At the r²SCAN level, Ga substituting for Sn (next to 1 C) in Sn2CGe (Cm) (1 in 18) shows a substitutional energy of -0.68 eV.